Crystal; Symmetry; Case; Theory; Remark; Result
RbNaMg₂H₆; Fm-3m; -; DFT-r2SCAN; -; "density 2.17 g/cm³; energy above competing phases 26 meV/atom; cohesive energy 2.22 eV/atom"
Al2O3: α-Al2O3 with 2 C, 1 O and 1 Si added, and 3 Al removed, in charge state +1, structure 3580c2; -; -; our DFT code (PBEsol); -; energy from the start -8.27 eV
GeO₂–SnO₂ alloy (40% SnO₂) doped with N to 10^18.3 cm⁻³ and grown at 700 °C, anion share 0.9 and a hydrogen partial pressure of 10^−0.5 bar; -; -; our DFT code (r2SCAN); "hydrogen from H2 or its compound with the anion, whichever gives it the lower chemical potential; an upper limit"; log10 of the solubility per cm³ 10.00
mixed F/H-terminated 3C-SiC(111) (Si face, F:H = 2:1, ε = −1.5%); -; -; DFT-PBEsol; counted from the hydrogen-terminated face; added surface stress -0.115 N/m
gallium in silver at −1.2 GPa and 415 °C; -; -; DFT-PBEsol; positive pressure is hydrostatic tension; "solute-vacancy binding energy 0.0689 eV; solute's relaxation volume -1.81 Å³"
TiP₄(021) slab; C2/c; -; learned potential, on a structure that it relaxed and DFT didn't; -; "adsorption energy of H by a learned potential, which relaxed the structure -0.35 eV; adsorption energy of OH by a learned potential, which relaxed the structure -1.13 eV; adsorption energy of H less that of OH by a learned potential, which relaxed the structure 0.78 eV"
Mg-doped Al₁₂Ga₂₄N₃₆; -; -; HSE06 level and multiphonon plus radiative capture, with detailed balance; -; DLTS peak temperature 156 K
BaAuSi; P63/mmc; (10-12) surface; DFT-PBE; -; surface energy 0.55 J/m2
LiYSi(11-20) slab; P-62m; -; r2SCAN+rVV10; -; surface energy 1.48 J/m2
UIrGa; P-62m; -; DFT-PBEsol; -; energy to lift an f electron into the empty bands, in the Hubbard-I limit 2.8 eV
CuGaSe₂ doped to 10^19 cm⁻³ with nitrogen and prepared at a growth temperature of 850 °C, a copper share of 1 and an anion share of 1; -; -; VASP (PBEsol with hybrid band edges); -; acceptor level 0.0408 eV
delafossite LaCuO₂; -; -; DFT-r2SCAN; -; "mean surface energy of the equilibrium shape 0.62 J/m²; share of the equilibrium shape on its main form of face 95 %; flatness of the equilibrium shape 1; elongation of the equilibrium shape 1.68; sphericity of the equilibrium shape 0.79; formation energy of a 5 nm particle -2.389 eV per atom"